Computed values

Task: estimate the GGA-PBEsol result for a cluster of 6 silver atoms on the otherwise adsorbate-free (110) face of rutile TiO2 (no chemical reaction with the support) (remark: the same calculation in r2SCAN+rVV10 missed its lab check; depends on the slab's thickness).
Answer: energy of the heaped or upright form relative to the flat-lying form -0.42 eV

Task: estimate the RPBE//r2SCAN+rVV10 result for the reaction N-Ti(NEtMe)3* + NH3 → N-Ti(NH2)(NEtMe)2* + HNEtMe (co-reactant's ligand exchange; following N-H* + Ti(NEtMe)4 → N-Ti(NEtMe)3* + HNEtMe; the grafted Ti is bonded to one N of the surface) on TiN(111) surface with every next-layer N site occupied by NH (surface cell area 0.93 nm²) (remark: not checked against measurements).
Answer: binding energy before reaction (negative if bound) 0.11 eV, reaction energy from separated reactants to separated products -0.27 eV, product-complex energy relative to the separated reactants (products adsorbed, not yet desorbed) 0.53 eV and energy required to desorb the gaseous product -0.80 eV